DFT results

Calculations on TmCu3I3Cl3 (space group C2/m) with r2SCAN yield a V/N of 30 Å^3/atom.
With DD-r2SCANH with spin-orbit coupling, we obtain for Ca5Cu2Ga2As4S2 (space group R-3m) a calculated energy band gap of 0.6 eV.